Q: What does r²SCAN give for monoclinic O4SnZr [P2/c, monoclinic] (remark: the crystal is unstable)?
A: The reaction energy for O2 evolution is 5.37 eV per molecule.